CdSnSiO5 [C2/c] (at 4 GPa) was studied in HSE06+BSE, where its refractive index at 589 nm including excitonic effects equals 1.883.

SnHf2SiO8 [Immm] (on the lattice of SnGe2SiO8) was studied in HSE06+BSE, where its refractive index at 589 nm including excitonic effects equals 1.998.

Within HSE06+BSE, GaAl3N4 [P-43m] (+1.5% biaxial strain in the (111) plane) is found to have a refractive index at 589 nm including excitonic effects of 2.285.

Within HSE06+BSE, AlN [R3m] (at 7.5 GPa) is found to have a refractive index at 589 nm including excitonic effects of 2.157. Experiment gives AlN (wurtzite, P63mc) at ambient pressure a refractive index of 2.15 (300 K, infrared).

SrPbTi2O6 [Pmm2] was studied in HSE06+BSE, where its refractive index at 589 nm including excitonic effects equals 2.537. When Pb0.5Sr0.5TiO3 (alloy) is measured, the refractive index is 2.27 (film, at 532 nm).

Within HSE06+BSE, cubic ZnS (+4.5% shear strain between [110] and [001]) is found to have a refractive index at 589 nm including excitonic effects of 2.611. When unstrained ZnS (cubic, F-43m) is measured, the refractive index is 2.35 (at 633 nm, bulk, mean index).

HfSn3O8 [C222] was studied in HSE06+BSE, where its refractive index at 589 nm including excitonic effects equals 1.999.

BN [Fmm2] was studied in G0W0+BSE, where its refractive index at 589 nm including excitonic effects equals 2.024. Measurements on BN (phase not stated) find a refractive index of 2.117 (at 589 nm, cation coordination 4, mean if anisotropic).